Computed values

When the reaction Rh(CH2CHCH2)(CO)2* → Rh(CH2CHCH2)(CO)* + CO* on Rh(111) precovered with 7.9 CO per nm² (1.01 nm² cell) is calculated with rev-vdW-DF2, the d(Rh–O) at the transition state for the bond being cleaved is 3.18 Å, the magnitude of the imaginary vibrational wavenumber at the saddle point, slab kept rigid is 38 cm^-1, the q_Bader(ads) at the TS is 0.13 e and the change in forward activation energy on including zero-point energy is -0.05 eV.